DFT results

At the r2SCAN+rVV10 level, a (1 0 1)-oriented surface of tetragonal cobalt distannide (CoSn2) (I4/mcm) (6.1-Å-thick slab) (remark: doubtful: it includes the strain energy of another functional's geometry) shows a surface energy per unit area of 1.02 J m-2.

According to r²SCAN, orthorhombic W2Nb2TaSi10(0 0 1) surface (Fmmm) (11.4-Å-thick slab) has a surface energy per unit area of 2.45 J m-2.

At the BEEF-vdW level, hexagonal ZnAgHf(10-10) surface (P-62m) (6.7-Å-thick slab) (remark: doubtful: it includes the strain energy of another functional's geometry) shows a surface energy per unit area of 1.46 J m-2.

According to r2SCAN+SOC, the (10-11) surface of VW8Mo4 (R-3m) (11.4 Å film) (remark: doubtful: it includes the strain energy of another functional's geometry) has a surface energy per unit area of 3.75 J m-2.

According to BLYP, the (11-20) surface of Rb2NaIrCl6 (P-3m1) (14.0 Å film) (remark: doubtful: it includes the strain energy of another functional's geometry) has a surface energy per unit area of 0.15 J m-2.

According to r2SCAN+SOC, tetragonal SnIn4Mg4(0 0 1) surface (I4/mmm) (6.6-Å-thick slab) has a surface energy per unit area of 0.62 J m-2.

According to HSE, trigonal Zn2BeMgTe4(11-20) surface (P3m1) (10.6-Å-thick slab) has a surface energy per unit area of 0.21 J m-2.

According to GGA-PBEsol, orthorhombic ZnNi5Pt6(0 0 1) surface (Immm) (11.4-Å-thick slab) has a surface energy per unit area of 2.43 J m-2.

According to DFT-LDA, trigonal Mg2K2Si2O7(10-10) surface (P-31m) (8.8-Å-thick slab) (remark: doubtful: it includes the strain energy of another functional's geometry) has a surface energy per unit area of 1.11 J m-2.

At the PET-OMAD-S (machine-learned potential) level, orthorhombic Mo6W5V(0 0 1) surface (Immm) (6.6-Å-thick slab) shows a surface energy per unit area of 3.29 J m-2.

At the DFT-LDA level, rhombohedral B4P2AsSb(11-20) surface (R3m) (5.1-Å-thick slab) (remark: doubtful: it includes the strain energy of another functional's geometry) shows a surface energy per unit area of 1.69 J m-2.

According to HSE, monoclinic Ir5Fe(0 1 0) surface (Cm) (6.8-Å-thick slab) (remark: doubtful: it includes the strain energy of another functional's geometry) has a surface energy per unit area of 2.98 J m-2.

According to WC, monoclinic Cu2GeO3(0 1 0) surface (Cc) (15.9-Å-thick slab) (remark: doubtful: it includes the strain energy of another functional's geometry) has a surface energy per unit area of 0.69 J m-2.

At the GGA-PBEsol level, the (100) surface of Nb8In (I4/mmm) (19.7 Å film) shows a surface energy per unit area of 2.72 J m-2.

At the HSE level, tetragonal BeNaP(1 0 0) surface (P4/nmm) (5.6-Å-thick slab) shows a surface energy per unit area of 0.65 J m-2.

According to HSE12, perovskite yttrium orthoscandate(0 0 1) surface (5.4-Å-thick slab) (remark: doubtful: it includes the strain energy of another functional's geometry) has a surface energy per unit area of 1.50 J m-2.